Computed values

crystal & system & functional & remark & spin-up minus spin-down s-electron count in the atomic PAW sphere [electrons] & α minus β p-electron population in the atom's PAW sphere [electrons] & d spin density integrated over the atom's PAW sphere [electrons] \\
\hline
amorphous InGaZnO4 (cooled at 3 K/ps) & In atom (neighbours O at 2.05, 2.06, 2.13, 2.18 and 2.30 Å; nearest metal Zn at 3.12 Å; 4.36 Å from the defect) at interstitial H (charge 0; as H on metal; nearest metals Zn at 1.8 Å, Zn at 1.9 Å, Ga at 2.5 Å, Zn at 2.8 Å and Ga at 3.2 Å) & LAK on r²SCAN geometries & a learned potential made the glass; the structure isn't a minimum in HSE06; this form is never the stable one in HSE06 & -0.003 & 0.001 & 0.002 \\